{"compound": "Na + Rh system (two neutral atoms in free space)", "system": "lowest-energy electronic solution found, classical scattering integral over the repulsive part of the pair potential, energy as E_CM", "method": "scalar-relativistic CCSD(T)", "remark": "not checked against measurements", "momentum-transfer cross section at 100 eV [Å²]": 3.34, "momentum-transfer cross section at 300 eV [Å²]": 1.98}
{"compound": "a 3-atom Cu cluster on bare α-MoO3(010)", "system": "unreacted with the surface", "method": "r2SCAN+rVV10", "remark": "this method missed its lab check; may include a change of the surface itself", "energy of the heaped or upright form less the flat-lying form [eV]": 0.50}